trigonal In1 N3 Y2 (P3̄m1, no. 164), at 10 GPa by r²SCAN → single-crystal elastic constant C33 367.6 GPa, single-crystal elastic constant C44 109.3 GPa